First-principles data

compound & case & theory & remark & shortest bond from adsorbate Si to surface Si [Å] & longest Si-H bond length within the adsorbate [Å] \\
\hline
SiH$_3$ adsorbed on the Si-terminated Mo$_3$Si(110) surface precovered with 14.8 Si atoms/nm² & lateral cell area: 1.35 nm² & rev-vdW-DF2 & the surface itself rearranges; the layer has a lower arrangement that the search missed & 2.36 & 1.50 \\